Simulation summary

## GaAl2N3 (P4/nmm), neutral N interstitial, 48-atom cell
HSE06 results
computed E_gap (HOMO-LUMO): 0.000 eV

## wurtzite indium nitride, substitutional Mn impurity at the In site (Mn(In)), dopant: Mn, 4.17%
OFR2 results
remark: doubtful: the moment doesn't fit the electron count, so bands are partly filled on this k-mesh
computed E_gap (HOMO-LUMO): 0.000 eV